Computed values

Calculations on Ga3Al3Sb2PAs3 (space group No. 8) (-3% uniaxial strain along [100]) with PET-MAD-S 1.6+D3(BJ) (machine-learned potential) yield an E_strain of 6.989 meV atom⁻¹ and a σ_uniaxial (tensile > 0) of -3.070 GPa. Calculations on Ba2ZrSnO6 (space group No. 123) with SevenNet-l3i5 (machine-learned potential) yield a mean atomic volume of 15 Å^3/atom.